CrSb2O6 [P4_2/mnm]
functional: PET-OMat-S (machine-learned potential)
volume: 12.1 Å³ per atom

CoPtNi2Si4 [I4mm], I4mm order with 20% unlike pairs
functional: DFT (LDA)
remark: doubtful: it includes the strain energy of another functional's geometry
energy relative to the I4mm order with 100% unlike pairs: 2.945 meV/atom

Si5GeSn4 [R3m], +0.5% biaxial strain in the (10-10) plane
functional: DFT (r2SCAN)
volume: 26.2 Å³ per atom

perovskite VScO3, +1% uniaxial strain along [010], other dimensions held
functional: PBEsol+DMFT
calculated band gap: 0.66 eV

Pd2TiZrSi2 [R3m], +2.4% biaxial strain in the (11-20) plane, other dimensions held
functional: DFT (r2SCAN)
calculated smallest direct gap: 1.296 eV

CuZn7 [Fmmm]
functional: hybrid DFT (HSE06)
lowest optical phonon at the zone centre (negative if imaginary): 80.71 cm⁻¹

Hg4Pb4Se2Te3S3 [Pm]
functional: hybrid DFT (HSE06)
calculated band gap: 0.00 eV

Fe9Hf2Sc [R-3m]
functional: DFT-PBEsol
magnetic moment: 1.13 μB per atom

Y4La [Cmmm]
functional: r2SCAN+D3(BJ)-ATM
volume: 33.5 Å³ per atom

RhHfP [Pnma], +3% biaxial strain in the (001) plane
functional: DFT (r2SCAN)
energy relative to the unstrained cell: 29.69 meV/atom
mean in-plane stress, positive in tension: 10.07 GPa

Al6Rh3Ni2Co [Pm]
functional: MACE-MPA-0 (machine-learned potential)
bulk modulus: 187 GPa

α-Y2Si2O7, -0.5% uniaxial strain along [001]
functional: DFT-PBEsol
calculated band gap: 4.75 eV